Relaxed structures from a DFT study of the gas-phase insertion CrO2Cl2 + SiF2 → CrO2(SiClF2)Cl

They can include metastable forms and fragments. Learned potentials proposed many of the starting structures.

A free molecule (2 Cl, 1 Cr, 2 F, 2 O and 1 Si atoms, singlet), relaxed in ωB97X-D3(BJ):
8
pbc="F F F"
Cr 0.711 0.964 -0.566
Cl 2.612 0.458 0.166
F -2.169 -0.43 0.024
Si -0.668 -0.664 0.439
F -0.555 -0.524 2.008
Cl -0.073 -2.499 -0.125
O 0.247 0.568 -1.988
O -0.105 2.128 0.042
